First-principles data

formula; symmetry; functional; remark; mixing energy relative to TiVO4 and TiHfO4 in the Pmn21 structure [meV per atom]
Ti2HfVO8; Pm, No. 6; PBE+U; doubtful: it includes the strain energy of another functional's geometry; 3.031